Q: What does LDA give for Cd<sub>4</sub>MgS<sub>5</sub> in I-4m2?
A: The volume is 24 Å³ per atom.